First-principles data

Formula  System  Functional  Remark  Result
loss of a C atom from CHC* to the Mo(110) surface, leaving CH* + C*  -  optB88-vdW//rev-vdW-DF2  the same calculation in rev-vdW-DF2 missed its lab check  activation barrier from the adsorbed reactant 1.31 eV
reaction Ru(CH2CHCH2)2(cod)* → Ru(CH2CHCH2)2* + cod* on Ru(0001)  cod: 1,5-cyclooctadiene  rev-vdW-DF2  this method missed its lab check; it probably has a faster way to split; only an estimate, as no saddle converged  activation barrier from the adsorbed reactant 1.65 eV; energy of the transition state relative to the gas-phase reactant 0.19 eV
loss of one H atom from adsorbed CH<sub>3</sub>CHCHC(CH<sub>3</sub>)O to the Al/Ni-terminated NiAl(110) surface, leaving CH<sub>3</sub>CCHC(CH<sub>3</sub>)O* and H*  -  rev-vdW-DF2  this method missed its lab check  activation barrier from the adsorbed reactant 0.87 eV; energy of the transition state relative to the gas-phase reactant -0.47 eV
CH<sub>3</sub>CH<sub>2</sub>OH* → CH<sub>2</sub>CH<sub>2</sub>OH* + H* on Rh(111) already carrying 6.0 × 10¹⁴ Cl adatoms/cm²  1.01 nm² cell  rev-vdW-DF2  this method missed its lab check on clean surfaces' barriers  activation barrier from the adsorbed reactant 0.84 eV; reverse activation barrier from the separately adsorbed products 0.50 eV; energy of the transition state less that on the clean surface, both relative to the gas 0.12 eV
breakdown of CCHCHCO already adsorbed on iridium (211) into CHCHC* and CO*  -  optB88-vdW//rev-vdW-DF2  the same calculation in rev-vdW-DF2 missed its lab check  activation barrier from the adsorbed reactant 0.41 eV